| Crystal | Case | Theory | Remark | Ir 4f7/2 XPS peak position on a Fermi-referenced binding-energy scale calibrated with one measured line [eV] | Ir 4f7/2 BE shift from the substrate signal [eV] | Ir 4f7/2 core-level shift excluding final-state screening, relative to the same line of the substrate [eV] | Ir 4f7/2 final-state shift vs. the substrate line [eV] |
|---|---|---|---|---|---|---|---|
| Ir(111), with a quarter layer of O in fcc hollows (2×2) | surface Ir atom (bonded to H and 9 Ir, and to P of the adsorbate; 1.1 Å below the adsorbate-free surface's top heavy atom) beside reacted PH3 (split into HP (on Ir and O), OH (with O from the slab, with no bond to the surface) and H (on Ir)), coverage 0.98 per nm² | r2SCAN ΔSCF on r2SCAN+rVV10 geometries | its lab check passed, but had no case like this; other products may be lower | 60.81 | 0.00 | -0.22 | 0.22 |